Calculated properties

We ran GGA-PBEsol on RbH (Fm-3m) (on the lattice of KH) and found that its static dielectric constant κ is 6.7.
When GeMgN$_{2}$ (R$\bar{3}$m, No. 166) (under biaxial strain of -2% in the (0001) plane) is calculated with GGA-PBEsol, the static dielectric constant κ is 19.3.